* LaLiAs (space group P6$_{3}$/mmc, No. 194): DFT-PBE heat of formation -1.05 eV/atom